| Compound | Symmetry | System | Theory | Remark | Result |
|---|---|---|---|---|---|
| NbTe2 | P-6m2 | sheet, 3 layers | HSEsol | - | electronic DOS in a window of about ±0.2 eV centered on the Fermi energy 0.785 states/eV per atom |
| ZrTi₂Sn₂S₁₀ | C2/m, No. 12 | ultrathin sheet, 1 layer thick | r2SCAN+rVV10 | doubtful: it includes the strain energy of another functional's geometry | formation energy from the elements -1.12 eV per atom |
| La₂MnIr₃P₄ | P4̄m2, No. 115 | Ti dopant on a Mn site (Ti_{Mn}), 1 in every 4 substituted | r2SCAN+rVV10 | - | electronic DOS in a window of about ±0.4 eV centered on the Fermi energy 0.376 states/eV per atom; spin polarization P close to the Fermi level 7.68 %; net spin magnetic moment per cell 10.91 μB; max. atomic spin moment ms 3.747 μB |
| In₅NP₂Sb₂(112̄0) slab | R3m, No. 160 | film 6.3 angstroms in thickness | HSEsol | doubtful: this k-mesh is coarse for a metal | electron affinity (EA) 4.27 eV |